Simulation summary

compound & symmetry & case & theory & remark & result \\
\hline
Pd$_7$Sb$_2$Sn & #69 & germanium-on-antimony substitution ($\mathrm{Ge_{Sb}}$), 1 in 6 & DFT-PBEsol & - & substitutional energy -0.21 eV \\
Cm$_3$CdO$_4$ & #221 & - & DFT-r2SCAN & not the ground state & ΔE$_f$ -2.40 eV per atom \\